Simulation summary

crystal & system & method & remark & result \\
\hline
a-Si₃N₄ with 4.3 NH₂/nm² and 4.3 NH/nm² & reaction [C7H5O2]* + Ru(EtCp)2 → EtCp* + [C7H5O2]Ru(EtCp) (Ru(EtCp)2 = bis(ethylcyclopentadienyl)ruthenium) at a full inhibitor layer of benzoic acid (bound by PhCOOH + NH2* → C7H5O2* + NH3; 4.3 per nm²), less one molecule per cell,, 1.16 nm² cell, gas at 10 Pa & transition-state theory on rev-vdW-DF2//r2SCAN+rVV10 & not checked against measurements; from a constrained structure, not a true saddle; its edge-sharing tetrahedra may be unusually reactive; one patch of a glass that a learned potential made; the slab has a lower form; with estimated vibrations & log k (base 10, k in s⁻¹) for the surface reaction from the adsorbed state at 250 °C -53.2 \\
amorphous HfO₂ with 6.7 OH/nm² & reaction [I]* + HfCp(NMe2)3 → NMe2* + [I]Hf(C5H5)(NMe2)2 (HfCp(NMe2)3 = (cyclopentadienyl)tris(dimethylamido)hafnium) at a full inhibitor layer of iodoethane (bound by EtI → C2H5* + I*; 1.7 per nm²), less one molecule per cell,, 1.19 nm² cell, gas at 10 Pa & transition-state theory on ωB97M-V//r2SCAN+rVV10 & not checked against measurements; one patch of a glass that a learned potential made; with estimated vibrations & log k (base 10, k in s⁻¹) for the surface reaction from the adsorbed state at 250 °C -5.1 \\
amorphous SiO₂ with 4.1 OH/nm² & reaction [C6H4N3]* + HfCp(NMe2)3 → NMe2* + [C6H4N3]Hf(C5H5)(NMe2)2 (HfCp(NMe2)3 = (cyclopentadienyl)tris(dimethylamido)hafnium) at a full inhibitor layer of benzotriazole (bound by benzotriazole + OH* → C6H4N3* + H2O; 2.1 per nm²), 1.45 nm² cell, gas at 10 Pa & transition-state theory on ωB97M-V//r2SCAN+rVV10 & not checked against measurements; an unconfirmed saddle; one patch of a glass that a learned potential made; the slab has a lower form; with estimated vibrations & log k (base 10, k in s⁻¹) for the surface reaction from the adsorbed state at 250 °C -0.5 \\
amorphous Al₂O₃ with 7.2 OH/nm² & reaction [C4H12NSi]* + Mo(MeCp)(CO)2(NO) → [C4H12NSi]Mo(MeCp)(CO)(NO)* + CO (Mo(MeCp)(CO)2(NO) = dicarbonyl(methylcyclopentadienyl)(nitrosyl)molybdenum) at a full inhibitor layer of bis(dimethylamino)dimethylsilane (bound by SiMe2(NMe2)2 + H* → SiC4H12N* + C2H7N; 1.8 per nm²), less one molecule per cell,, 1.11 nm² cell, gas at 10 Pa & transition-state theory on rev-vdW-DF2//r2SCAN+rVV10 & not checked against measurements; an unconfirmed saddle; one patch of a glass that a learned potential made; the slab has a lower form; with estimated vibrations & log k (base 10, k in s⁻¹) for the surface reaction from the adsorbed state at 250 °C -7.4 \\
Ru(0001) (clean surface) & reaction HfCp(NMe2)3 → Hf(C5H5)(NMe2)2* + NMe2* (HfCp(NMe2)3 = (cyclopentadienyl)tris(dimethylamido)hafnium) at a full inhibitor layer of ethanol (bound by EtOH → C2H5O* + ½ H2; 5.7 per nm²), less one molecule per cell,, 1.57 nm² cell, gas at 10 Pa & transition-state theory on optB88-vdW//r2SCAN+rVV10 & not checked against measurements; an unconfirmed saddle; the inhibitors move aside, over an unknown barrier; with estimated vibrations & log k (base 10, k in s⁻¹) for the surface reaction from the adsorbed state at 250 °C -4.4 \\
bare W(110) & reaction [C4H7O]* + Hf(NEtMe)4 → NEtMe* + [C4H7O]Hf(NEtMe)3* (Hf(NEtMe)4 = tetrakis(ethylmethylamido)hafnium) at a full inhibitor layer of butanal (bound by butanal → C4H7O* + ½ H2; 4.0 per nm²), less one molecule per cell,, 1.48 nm² cell, gas at 10 Pa & transition-state theory on optB88-vdW//r2SCAN+rVV10 & not checked against measurements; from a constrained structure, not a true saddle; with estimated vibrations & log k (base 10, k in s⁻¹) for the surface reaction from the adsorbed state at 250 °C -13.8 \\
bare Cu(111) & reaction HfCp(NMe2)3 → Hf(C5H5)(NMe2)2* + NMe2* (HfCp(NMe2)3 = (cyclopentadienyl)tris(dimethylamido)hafnium) at a full inhibitor layer of hexafluoroacetylacetone (enol) (bound by Hhfac → C5HO2F6* + ½ H2; 2.7 per nm²), less one molecule per cell,, 1.48 nm² cell, gas at 10 Pa & transition-state theory on rev-vdW-DF2//r2SCAN+rVV10 & not checked against measurements; an unconfirmed saddle; the inhibitors move aside, over an unknown barrier; with estimated vibrations & log k (base 10, k in s⁻¹) for the surface reaction from the adsorbed state at 250 °C -4.7 \\
H-terminated Si(110) (one H per top-layer Si atom) & reaction Si-H* + SiH3Cl → Si-SiH2Cl* + H2, 1.25 nm² cell, gas at 10 Pa & transition-state theory on HSE06-D3(BJ)//r2SCAN+rVV10 & r2SCAN+rVV10 missed its lab check on sticking probabilities; with estimated vibrations & log k (base 10, k in s⁻¹) for the surface reaction from the adsorbed state at 250 °C -8.1 \\
hydroxylated m-ZrO₂(-111) surface (4.5 bridging OH/nm²) & reaction [C2H3O2]* + MoO2Cl2 → Cl* + [C2H3O2]MoO2Cl* at a full inhibitor layer of acetic acid (bound by AcOH + OH* → C2H3O2* + H2O; 4.5 per nm²), less one molecule per cell,, 1.33 nm² cell, gas at 10 Pa & transition-state theory on optB88-vdW//r2SCAN+rVV10 & not checked against measurements; from a constrained structure, not a true saddle; the constraint may raise the top; with estimated vibrations & log k (base 10, k in s⁻¹) for the surface reaction from the adsorbed state at 400 °C 0.4 \\